DFT results

formula & symmetry & case & method & result \\
\hline
Y$_6$Sr$_2$BaO$_{12}$ & P-6 & - & r²SCAN & shear elastic modulus 65 GPa; Young modulus 166 GPa \\
TiCu$_4$Se$_4$ & I-42m & - & r2SCAN+rVV10 & total magnetic moment per atom 0.00 μ_B/atom \\
Ni$_2$Mg$_3$O$_6$ & C2/m & - & r²SCAN & bulk modulus B 155 GPa \\
BaF₄OTi & Pbcm & gap: HSE06, wavelength: 589, thickness: 500 & r2SCAN with independent particles and HSE06's gap, at long wavelengths & long-wavelength refractive index (IPA) 1.71; independent-particle birefringence Δn in the long-wavelength limit 0.107 \\